Computed values

Y5ON4 (space group Immm, no. 71) by r²SCAN => orbital-resolved DOS at E_F for Y 4d (eV⁻¹ per Y atom) 0.23, orbital-resolved DOS at E_F for O 2p (eV⁻¹ per O atom) 0.022, orbital-resolved DOS at E_F for N 2p (eV⁻¹ per N atom) 0.038
YAgP2 (space group P4/nmm, no. 129) by r²SCAN => orbital-resolved DOS at E_F for Y 4d (eV⁻¹ per Y atom) 0.13, orbital-resolved DOS at E_F for Ag 4d (eV⁻¹ per Ag atom) 0.050, orbital-resolved DOS at E_F for P 3p (eV⁻¹ per P atom) 0.29
Mo5Cr11 (space group Pm, no. 6) by r²SCAN => orbital-resolved DOS at E_F for Mo 4d (eV⁻¹ per Mo atom) 0.18, orbital-resolved DOS at E_F for Cr 3d (eV⁻¹ per Cr atom) 0.17
Au2InBi (space group R-3m, no. 166) by r²SCAN => orbital-resolved DOS at E_F for Au 5d (eV⁻¹ per Au atom) 0.091, orbital-resolved DOS at E_F for In 5s (eV⁻¹ per In atom) 0.11, orbital-resolved DOS at E_F for In 5p (eV⁻¹ per In atom) 0.43, orbital-resolved DOS at E_F for Bi 6s (eV⁻¹ per Bi atom) 0.026, orbital-resolved DOS at E_F for Bi 6p (eV⁻¹ per Bi atom) 0.75
Y3Pd4Sn4 (space group Immm, no. 71) by r²SCAN => orbital-resolved DOS at E_F for Y 4d (eV⁻¹ per Y atom) 0.76, orbital-resolved DOS at E_F for Pd 4d (eV⁻¹ per Pd atom) 0.40, orbital-resolved DOS at E_F for Sn 5s (eV⁻¹ per Sn atom) 0.030, orbital-resolved DOS at E_F for Sn 5p (eV⁻¹ per Sn atom) 0.60
Ba2Pd4InSn3 (space group P-4m2, no. 115) by r²SCAN => orbital-resolved DOS at E_F for Ba 5d (eV⁻¹ per Ba atom) 0.69, orbital-resolved DOS at E_F for Pd 4d (eV⁻¹ per Pd atom) 0.29, orbital-resolved DOS at E_F for In 5s (eV⁻¹ per In atom) 0.060, orbital-resolved DOS at E_F for In 5p (eV⁻¹ per In atom) 0.80, orbital-resolved DOS at E_F for Sn 5s (eV⁻¹ per Sn atom) 0.059, orbital-resolved DOS at E_F for Sn 5p (eV⁻¹ per Sn atom) 0.83
Sr3Ti2TaO9 (space group P-3m1, no. 164) by r2SCAN+U => orbital-resolved DOS at E_F for Sr 4d (eV⁻¹ per Sr atom) 0.019, orbital-resolved DOS at E_F for Ti 3d (eV⁻¹ per Ti atom) 0.93, orbital-resolved DOS at E_F for Ta 5d (eV⁻¹ per Ta atom) 0.31, orbital-resolved DOS at E_F for O 2p (eV⁻¹ per O atom) 0.017
Ba2Au3Ga4Sb (space group P-4m2, no. 115) by r²SCAN => orbital-resolved DOS at E_F for Ba 5d (eV⁻¹ per Ba atom) 0.42, orbital-resolved DOS at E_F for Au 5d (eV⁻¹ per Au atom) 0.076, orbital-resolved DOS at E_F for Ga 4s (eV⁻¹ per Ga atom) 0.037, orbital-resolved DOS at E_F for Ga 4p (eV⁻¹ per Ga atom) 0.39, orbital-resolved DOS at E_F for Sb 5s (eV⁻¹ per Sb atom) 0.023, orbital-resolved DOS at E_F for Sb 5p (eV⁻¹ per Sb atom) 0.23
Gd3Pt2Tl3 (space group P-62m) by r²SCAN => orbital-resolved DOS at E_F for Gd 5d (eV⁻¹ per Gd atom) 0.63, orbital-resolved DOS at E_F for Gd 4f (eV⁻¹ per Gd atom) 0.050, orbital-resolved DOS at E_F for Pt 5d (eV⁻¹ per Pt atom) 0.13, orbital-resolved DOS at E_F for Tl 6s (eV⁻¹ per Tl atom) 0.032, orbital-resolved DOS at E_F for Tl 6p (eV⁻¹ per Tl atom) 0.45
Ba2MnSbSe5 (space group Cmc21) by r2SCAN+rVV10 => orbital-resolved DOS at E_F for Ba 5d (eV⁻¹ per Ba atom) 0.066, orbital-resolved DOS at E_F for Mn 3d (eV⁻¹ per Mn atom) 0.58, orbital-resolved DOS at E_F for Sb 5s (eV⁻¹ per Sb atom) 0.17, orbital-resolved DOS at E_F for Sb 5p (eV⁻¹ per Sb atom) 0.044, orbital-resolved DOS at E_F for Se 4p (eV⁻¹ per Se atom) 0.52
Sr4Pt4Si (space group P4_2/n, no. 86) by r²SCAN => orbital-resolved DOS at E_F for Sr 4d (eV⁻¹ per Sr atom) 0.33, orbital-resolved DOS at E_F for Pt 5d (eV⁻¹ per Pt atom) 0.20, orbital-resolved DOS at E_F for Si 3p (eV⁻¹ per Si atom) 0.55
Sc3ZrS4 (space group P2/c, no. 13) by r²SCAN => orbital-resolved DOS at E_F for Sc 3d (eV⁻¹ per Sc atom) 0.84, orbital-resolved DOS at E_F for Zr 4d (eV⁻¹ per Zr atom) 0.94, orbital-resolved DOS at E_F for S 3p (eV⁻¹ per S atom) 0.069
NiRh2PtAl4 (space group R-3m, no. 166) by r²SCAN => orbital-resolved DOS at E_F for Ni 3d (eV⁻¹ per Ni atom) 1.24, orbital-resolved DOS at E_F for Rh 4d (eV⁻¹ per Rh atom) 0.78, orbital-resolved DOS at E_F for Pt 5d (eV⁻¹ per Pt atom) 0.30, orbital-resolved DOS at E_F for Al 3p (eV⁻¹ per Al atom) 0.28
TaSeS (space group R3m, no. 160) by r2SCAN+rVV10 => orbital-resolved DOS at E_F for Ta 5d (eV⁻¹ per Ta atom) 1.16, orbital-resolved DOS at E_F for Se 4p (eV⁻¹ per Se atom) 0.13, orbital-resolved DOS at E_F for S 3p (eV⁻¹ per S atom) 0.20
Pr2Co3Ge5 (space group Ibam, no. 72) by r²SCAN => orbital-resolved DOS at E_F for Pr 5d (eV⁻¹ per Pr atom) 0.51, orbital-resolved DOS at E_F for Co 3d (eV⁻¹ per Co atom) 0.84, orbital-resolved DOS at E_F for Ge 4s (eV⁻¹ per Ge atom) 0.027, orbital-resolved DOS at E_F for Ge 4p (eV⁻¹ per Ge atom) 0.25
Zr2PdH2 (space group I4/mmm, no. 139) by r²SCAN => orbital-resolved DOS at E_F for Zr 4d (eV⁻¹ per Zr atom) 1.28, orbital-resolved DOS at E_F for Pd 4d (eV⁻¹ per Pd atom) 0.35, orbital-resolved DOS at E_F for H 1s (eV⁻¹ per H atom) 0.046